First-principles data

Within HSE06 on r2SCAN+rVV10 geometries, t-HfO2:Dy (P42/nmc) with 18.8% Dy on the cation sublattice and 4.69% charge-compensating V_O on the O sublattice (no applied stress, one SQS realization with cell contents Hf26Dy6O61) (remark: the same calculation in r2SCAN+rVV10 missed its lab check; the polar phase is strongly distorted; the tetragonal cell is distorted, and is tetragonal only on average; nearer to cubic than to tetragonal) is found to have an energy above the polar orthorhombic phase (Pca2_1) of -51.3 meV per formula unit.
antipolar orthorhombic (Pbca) ZrO2 with Mg on 6.25% of the cation sites and compensating vacancies on 3.12% of the O sites (stress-free, one quasi-random Zr30Mg2O62 cell) was studied in DFT (PBEsol) (remark: not checked against measurements), where its energy above the polar orthorhombic phase (Pca2_1) equals -7.2 meV per formula unit.
(La, Ti)-codoped ZrO2 in the antipolar Pbca structure (12.5% and 6.25% cation substitution, respectively, with compensating vacancies at 3.12% of O sites) (no applied stress, one SQS realization with cell contents Zr26La4Ti2O62) was studied in r2SCAN meta-GGA (remark: not checked against measurements; the polar phase is strongly distorted), where its energy above the polar orthorhombic phase (Pca2_1) equals -15.3 meV per formula unit.
Within HSE06 on r2SCAN+rVV10 geometries, antipolar orthorhombic (Pbca) Hf0.5Zr0.5O2 with Ga on 6.25% of the cation sites and compensating vacancies on 1.56% of the O sites (stress-free, one quasi-random Hf15Zr15Ga2O63 cell) (remark: not checked against measurements) is found to have an energy above the polar orthorhombic phase (Pca2_1) of 4.9 meV per formula unit.
Within DFT (PBEsol), P42/nmc Hf0.5Zr0.5O2 containing 6.25 cation% La, 6.25 cation% Ga and compensating vacancies on 3.12% of O sites (no applied stress, one SQS realization with cell contents Hf14Zr14La2Ga2O62) (remark: the same calculation in r2SCAN+rVV10 missed its lab check) is found to have an energy above the polar orthorhombic phase (Pca2_1) of -23.5 meV per formula unit.
ZrO2:Sr (3.12 cat%) in the monoclinic P21/c phase with compensating V_O on 1.56% of sites (no applied stress, one SQS realization with cell contents Zr31SrO63) was studied in DFT (PBEsol) (remark: not checked against measurements), where its energy above the polar orthorhombic phase (Pca2_1) equals -40.0 meV per formula unit.
Within HSE06 on r2SCAN+rVV10 geometries, Hf0.5Zr0.5O2 in the orthorhombic Pbcn structure (no applied stress, one SQS realization with cell contents Hf16Zr16O64) (remark: not checked against measurements) is found to have an energy above the polar orthorhombic phase (Pca2_1) of 19.5 meV per formula unit.
non-polar orthorhombic (Pbcn) HfO2 with Gd on 6.25% of the cation sites, Ce on 3.12% of the cation sites and compensating vacancies on 1.56% of the O sites (stress-free, one quasi-random Hf29Gd2CeO63 cell) was studied in HSE06 on r2SCAN+rVV10 geometries (remark: not checked against measurements), where its energy above the polar orthorhombic phase (Pca2_1) equals 31.2 meV per formula unit.
t-Hf0.5Zr0.5O2:Dy (P42/nmc) with 18.8% Dy on the cation sublattice and 4.69% charge-compensating V_O on the O sublattice (no applied stress, one SQS realization with cell contents Hf13Zr13Dy6O61) was studied in r2SCAN+rVV10 (remark: this method missed its lab check; the polar phase is strongly distorted; a more distorted form of the stress-free polar phase is lower; the tetragonal cell is distorted, and is tetragonal only on average; nearer to cubic than to tetragonal), where its energy above the polar orthorhombic phase (Pca2_1) equals -75.4 meV per formula unit.
Within r2SCAN meta-GGA, antipolar orthorhombic (Pbca) Hf0.5Zr0.5O2 with Sn on 6.25% of the cation sites (stress-free, one quasi-random Hf15Zr15Sn2O64 cell) (remark: not checked against measurements) is found to have an energy above the polar orthorhombic phase (Pca2_1) of -10.7 meV per formula unit.
antipolar orthorhombic (Pbca) ZrO2 with C on 6.25% of the cation sites (stress-free, one quasi-random Zr30C2O64 cell) was studied in DFT (PBEsol) (remark: not checked against measurements), where its energy above the polar orthorhombic phase (Pca2_1) equals -2.3 meV per formula unit.
t-ZrO2:Y (P42/nmc) with 18.8% Y on the cation sublattice and 4.69% charge-compensating V_O on the O sublattice (no applied stress, one SQS realization with cell contents Zr26Y6O61) was studied in r2SCAN meta-GGA (remark: the same calculation in r2SCAN+rVV10 missed its lab check; the polar phase is strongly distorted; a more distorted form of the stress-free polar phase is lower; the tetragonal cell has distorted in this method; nearer to cubic than to tetragonal), where its energy above the polar orthorhombic phase (Pca2_1) equals -66.4 meV per formula unit.
non-polar orthorhombic (Pbcn) Hf0.5Zr0.5O2 with Ga on 6.25% of the cation sites and F on 3.12% of the anion sites (stress-free, one quasi-random Hf15Zr15Ga2O62F2 cell) was studied in DFT (PBEsol) (remark: not checked against measurements), where its energy above the polar orthorhombic phase (Pca2_1) equals 71.5 meV per formula unit.
the P42/nmc tetragonal modification of Hf0.25Zr0.75O2 (no applied stress, one SQS realization with cell contents Zr24Hf8O64) was studied in DFT (PBEsol) (remark: the same calculation in r2SCAN+rVV10 missed its lab check), where its energy above the polar orthorhombic phase (Pca2_1) equals 38.2 meV per formula unit.
ZrO2:Sm (12.5 cat%) in the monoclinic P21/c phase with compensating V_O on 3.12% of sites (no applied stress, one SQS realization with cell contents Zr28Sm4O62) was studied in HSE06 on r2SCAN+rVV10 geometries (remark: not checked against measurements; a more distorted form of the stress-free polar phase is lower), where its energy above the polar orthorhombic phase (Pca2_1) equals -44.8 meV per formula unit.
Within r2SCAN+rVV10, Mo-doped t-HfO2 (P42/nmc) with 6.25% of cation sites substituted and 3.12% of cation sites vacant for charge compensation (no applied stress, one SQS realization with cell contents Hf29Mo2O64) (remark: this method missed its lab check; the tetragonal cell is distorted, and is tetragonal only on average) is found to have an energy above the polar orthorhombic phase (Pca2_1) of 28.7 meV per formula unit.